First-principles data

When the reaction O-H* + Ru(EtCp)2 → O-Ru(EtCp)* + EtCpH (Ru(EtCp)2 = bis(ethylcyclopentadienyl)ruthenium) at a full inhibitor layer of trimethoxy(propyl)silane (bound by Si(nPr)(OMe)3 + H* → SiC5H13O2* + CH4O; 2.8 per nm²) on a-SiO2 with a surface OH coverage of 4.1 per nm² (surface cell area 1.45 nm², p = 10 Pa) is calculated with transition-state theory on r2SCAN+rVV10 (remark: not checked against measurements; from a constrained structure, not a true saddle; one patch of a glass that a learned potential made; the slab has a lower form; with estimated vibrations), the log10 of the pre-exponential factor for the reaction from the adsorbed state in s⁻¹ at 250 °C is 11.1 and the log10 of the rate constant from the adsorbed state in s⁻¹ at 250 °C is -54.5.